DFT results

La2Ti3O9 (space group C2/m) by HSE06 -> calculated band gap with SOC 3.56 eV
Al$_{15}$C$_{4}$GaO$_{16}$ (space group Pm, no. 6) by HSE06 -> calculated band gap with SOC 5.10 eV
Al$_{7}$Ba$_{16}$S$_{40}$Sb$_{7}$SnTi (space group Cm, no. 8) by HSEsol -> calculated band gap with SOC 1.83 eV, density 4.09 g/cc, energy relative to competing phases 8 meV/atom
Ca4Mg3Zn8Os(CO3)16 (space group R-3) by HSEsol -> calculated band gap with SOC 2.59 eV, density 4.04 g/cc, energy relative to competing phases 29 meV/atom
In$_{14}$La$_{16}$O$_{48}$RuSn (space group P$\bar{1}$, no. 2) by r2SCANh -> calculated band gap with SOC 1.90 eV, energy relative to competing phases 16 meV/atom
TlY$_{5}$Al$_{12}$N$_{18}$ (thallium yttrium aluminum nitride) (space group Cm, no. 8) by r2SCANh -> calculated band gap with SOC 3.06 eV, density 4.58 g/cc, energy relative to competing phases 137 meV/atom
Mg$_{7}$O$_{40}$RhSn$_{15}$Tl (space group P1, no. 1) by HSE06 -> calculated band gap with SOC 1.87 eV, energy relative to competing phases 65 meV/atom
Na3AuGa4Si8O24 (space group P2) by HSE06 -> calculated band gap with SOC 3.65 eV
Al$_{5}$BeCu$_{4}$LiMg$_{9}$Te$_{20}$ (space group P1, no. 1) by HSE06 -> calculated band gap with SOC 2.45 eV
Ba2CaB2N4 (space group R-3m) by HSE06 -> calculated band gap with SOC 3.22 eV, density 4.25 g/cc, energy relative to competing phases 7 meV/atom
Ca$_{11}$ZrC$_{24}$ (calcium zirconium carbide) (space group C2/m, no. 12) by r2SCANh -> calculated band gap with SOC 1.14 eV
Al$_{8}$F$_{48}$InNa$_{6}$Rb$_{17}$ (space group Immm, no. 71) by HSE06 -> calculated band gap with SOC 5.42 eV
Cd$_{15}$Ge$_{8}$P$_{32}$PbSi$_{8}$ (space group P2, no. 3) by r2SCANh -> calculated band gap with SOC 1.05 eV
Bi$_{4}$O$_{24}$Sc$_{4}$Sn$_{3}$Ti (space group Cmm2, no. 35) by HSE06 -> calculated band gap with SOC 2.48 eV
AgBa$_{4}$Cu$_{3}$F$_{4}$S$_{4}$ (space group P$\bar{4}$2m, no. 111) by HSE06 -> calculated band gap with SOC 2.81 eV, density 5.53 g/cc, energy relative to competing phases 10 meV/atom
Cd$_{16}$Hg$_{7}$Mg$_{7}$S$_{32}$Tl$_{2}$ (space group P$\bar{4}$2m, no. 111) by HSEsol -> calculated band gap with SOC 0.40 eV, density 5.08 g/cc, energy relative to competing phases 41 meV/atom
PdHf31O64 (space group Cmm2) by HSE06 -> calculated band gap with SOC 3.53 eV
Hf$_{15}$RuO$_{32}$ (hafnium ruthenium oxide) (space group P1, no. 1) by HSE06 -> calculated band gap with SOC 2.28 eV
Au$_{4}$F$_{48}$P$_{8}$PaSb$_{3}$ (space group P$\bar{1}$, no. 2) by HSE06+D3 -> calculated band gap with SOC 4.89 eV, density 4.00 g/cc, energy relative to competing phases 128 meV/atom
K8Bi7SbO24 (space group R3) by HSE06 -> calculated band gap with SOC 2.85 eV, density 5.62 g/cc, energy relative to competing phases 1 meV/atom
Ba$_{4}$Bi$_{4}$HfK$_{4}$O$_{24}$Sn$_{3}$ (space group I4mm, no. 107) by HSE06 -> calculated band gap with SOC 0.80 eV
K4YSb3Te8 (space group P4332) by HSE06 -> calculated band gap with SOC 1.56 eV
AgAl$_{6}$GaIn$_{8}$O$_{24}$ (space group P3m1, no. 156) by r2SCANh -> calculated band gap with SOC 1.86 eV, density 6.13 g/cc, energy relative to competing phases 70 meV/atom
BiHf7Si7BO32 (space group Pmm2) by HSE06 -> calculated band gap with SOC 1.71 eV